Q: What does PBEsol give for Si: silicon with 4 O added and 1 Si removed, structure 296c7c?
A: The energy change from the start is -0.55 eV.